[rVV10] hexagonal tantalum nitride [P-62m], -3% biaxial strain parallel to (0001) (remark: doubtful): electronic density of states near the Fermi level (within about 0.2 eV) = 0.088 states/eV per atom
[DFT (PBE)] tetragonal Ba2Zr2N3F3 [P4mm], (001) biaxial strain, ε_∥ = -1.5%, ε_⊥ = 0 (remark: doubtful: the k-mesh, or the interpolation on it, may be too coarse): electronic density of states near the Fermi level (within about 0.2 eV) = 0.139 states/eV per atom